First-principles data

InGa3P2Sb2 in Fmm2 / PET-MAD-S 1.6 (machine-learned potential) / formation enthalpy -0.3 eV/atom
Co2AlPb2 in P-3m1, (10-10) surface, 6.9 Å film / LDA / DOS within ~0.2 eV of EF 0.998 states/eV per atom
PtCu2 in Immm / RPBE / DOS within ~0.2 eV of EF 0.412 states/eV per atom / mean Fermi velocity ⟨vF⟩ 6.443 10⁵ m/s
Heusler LiPd2Ga / r²SCAN (remark: doubtful: it includes the strain energy of another functional's geometry) / formation enthalpy -0.7 eV/atom
AlInP6O18 in P1 / MACE-MPA-0 (machine-learned potential) / G_VRH 44.95 GPa / isotropic Young's modulus in the Voigt–Reuss–Hill (VRH) scheme 107.0 GPa / highest Γ-point phonon frequency of the simulation cell 1276 1/cm / InP3O9–AlP3O9 mixing energy (Cc endmembers as reference) 0.414 meV atom⁻¹ / polycrystalline Poisson's ratio ν (Hill average) 0.190 / longitudinal acoustic velocity (polycrystalline average) 6.248 km/s
AuInTe2 in R3m, (11-20) surface, 6.9 Å thick layer / PBE / electron affinity (EA) 4.4 eV
Ta2O5 in Cmmm, (010) surface, 6.6 Å film / PBE / average nearest-neighbor distance ⟨dNN⟩ 1.940 angstrom / extent of the slab's atomic coordinates along the surface normal 4.551 angstrom / shortest nearest-neighbor distance 1.893 angstrom
KNaGe7 in P3m1 / LDA (remark: doubtful) / DOS within ~0.2 eV of EF 0.306 states/eV per atom
NbWCN in P3m1, (11-20) surface, 7.3 Å thick layer / LDA (remark: doubtful: it includes the strain energy of another functional's geometry) / γ_surf 3.8 J m⁻²
NaLiGe2Si2N6 in Cm, carbon dopant on a nitrogen site (next to 2 Ge), x_C = 8.33% / PBE / M_tot per cell 1 μ_B / largest single-site spin moment (m_max) 0.410 μ_B
InGaSbAs in P3m1 / PW91 / calculated highest occupied to lowest unoccupied eigenvalue gap 0.000 eV
Sn3GeSi2 in P3m1 / PBEsol / length of lattice vector a 4.265 angstrom / c 10.42 angstrom
Ga3SbAs2 in P3m1, (11-20) surface, 8.4 Å thick layer / PBE / γ_surf 0.5 J m⁻²
hexagonal tantalum disilicide, (0001) surface, 8.7 Å thick layer / PBE (remark: doubtful: it includes the strain energy of another functional's geometry) / γ_surf 2.3 J m⁻²
CuAl3 in Pm-3m, (111) surface, 11.4 Å thick layer / PBEsol (remark: doubtful) / DOS within ~0.2 eV of EF 0.389 states/eV per atom
molybdenum diboride (MoB2) in P6_3/mmc, neutral molybdenum vacancy defect, 48-site supercell, μ_B at the B-rich limit / PBEsol / ΔEf 2.1 eV